Task: estimate the GFN1-xTB (tight binding) result for Ga substituting for Si (site 1 of 4) in Ge2Si2C [R3m] (25% Ga).
Answer: N(E) within ~0.4 eV of EF 0.221 states/eV per atom

Q: What does PBE give for ZnSc₂O₄ [Fd3̄m]?
A: The E_form is -2.90 eV per atom.

Q: What does PET-OMat-S (machine-learned potential) give for YAgIn [I4mm]?
A: The bulk modulus B0 is 60 GPa.

Task: estimate the PBEsol result for P on the O site (site 1 of 2) in HfZrGe₂O₈ [I4̄] (1 in 16).
Answer: total magnetization of the cell 0.999 Bohr magnetons and maximum local spin moment 0.128 Bohr magnetons